DFT results

Within r²SCAN, for the best-conducting or the mean polarisation, Fe3Co4Ge2 (P-3m1, #164) (remark: above a zero of ε1 at 1.41 eV that is too damped to count) is found to have an energy of the lowest-lying plasmon mode for the most conducting or the mean polarization of 17.66 eV.

K3LiIrO4 (010) (C2/c, #15) was studied in r²SCAN, where its specific surface energy equals 0.34 J/m².

Within an independent-particle absorption spectrum (r²SCAN+rVV10, shifted to G0W0's gap), defect chalcopyrite zinc aluminum selenide is found to have an Abbe no. of 21.0, an optical absorption edge taken at α = 1 μm⁻¹ of 4.00 eV, a Δn(ω→0) in the IPA of 0.001, a difference in optical absorption threshold between polarizations of 0.03 eV, an independent-particle refractive index in the long-wavelength limit of 2.31 and an electronic contribution to the relative permittivity at the independent-particle level of 5.35.

Gd2W4O15 (P21/c) was studied in HSE06, on the structure from r²SCAN+U, of the electrons alone, at long wavelengths, where its linear birefringence equals 0.049 and its refractive index equals 1.782.

Zr3RhO (Cmcm, #63) was studied in r²SCAN, where its G equals 75 GPa and its modulus of elasticity in tension equals 196 GPa.

Within r²SCAN, double perovskite Ca2AlTaO6 is found to have a crystallographic density Dx of 5.77 g/cc, a formation energy with respect to competing phases of -30 meV/atom and a cohesive energy of 6.63 eV atom⁻¹.

Within r²SCAN+rVV10, the (210) surface of cubic perovskite BaNbO3 (Pm-3m) is found to have a work function of 2.18 eV.

AgZn3V4O12 (R-3, #148) was studied in Meep, on r²SCAN+U with the gap of HSE06, where its polarization extinction ratio (PER) of the wire grid at 365 nm equals 15.6 dB and its pass-axis transmittance of the wire grid at 365 nm equals 74 %.